Computed values

Q: What does GGA-PBEsol give for a (100) slab of ZrTiGeSi3 (No. 5) (6.5 Å slab)?
A: The DOS near EF (about ±0.2 eV) is 0.591 states/eV per atom.

Q: What does r2SCAN+rVV10 give for a (0001) slab of W4Cr (No. 166) (9.0 Å slab)?
A: The DOS near EF (about ±0.2 eV) is 0.896 states/eV per atom.

Q: What does GGA-PBE give for a (100) slab of CaFe2PAs (No. 107) (7.8 Å slab) (remark: doubtful)?
A: The DOS near EF (about ±0.2 eV) is 1.134 states/eV per atom.

Task: estimate the GGA-PBE result for the (010) surface of VGeSn (Fdd2) (11.2 Å film).
Answer: DOS near EF (about ±0.2 eV) 0.892 states/eV per atom, spin polarization ratio near the Fermi energy 14.22 % and maximum spin magnetic moment on a single atom 1.611 μ_B

Task: estimate the DFT-LDA result for Ti2Mo2CN3 (No. 44).
Answer: DOS near EF (about ±0.2 eV) 0.359 states/eV per atom

Q: What does GGA-PBEsol give for a (010) slab of ordered Zr0.5Ti0.5Si (No. 26) (5.2 Å slab)?
A: The DOS near EF (about ±0.2 eV) is 1.198 states/eV per atom.

Task: estimate the GGA-PBE result for a (100) slab of W4BO (No. 119) (4.4 Å slab).
Answer: DOS near EF (about ±0.2 eV) 0.640 states/eV per atom

Task: estimate the PW91 result for a film, in (10-10) orientation, of Ag (approximately 10 Å thick, with Pd on the outermost Ag sites).
Answer: DOS near EF (about ±0.2 eV) 0.314 states/eV per atom

Q: What does GGA-PBE give for a two-dimensional structure of AgCdSb3 (No. 107) (3 layers thick)?
A: The DOS near EF (about ±0.2 eV) is 0.466 states/eV per atom.

Task: estimate the revPBE result for the (110) surface of NiSiAs (F-43m) (9.9 Å film).
Answer: DOS near EF (about ±0.2 eV) 0.443 states/eV per atom

Task: estimate the DFT-LDA result for a film, in (001) orientation, of CuNi3Sn2 (approximately 13 Å in thickness, {001}-oriented in the parent tetragonal frame, aluminum in place of the outermost tin).
Answer: DOS near EF (about ±0.2 eV) 0.554 states/eV per atom

Q: What does GGA-PBEsol give for a (100) slab of CrB-type NiB (5.8 Å slab)?
A: The DOS near EF (about ±0.2 eV) is 0.416 states/eV per atom.